trigonal AlSbO3 (space group P-31m, trigonal) | GGA-PBE | ΔH_f -2.1 eV per atom
tetragonal Zr2Cu2Pb (space group P4/mbm, tetragonal) | r²SCAN | K_0 120 GPa
orthorhombic KAuTe (space group Imma, orthorhombic) | r²SCAN | net spin moment 0.0 μ_B/atom
hexagonal LiMnBO3 | r²SCAN | net spin moment 0.0 μ_B/atom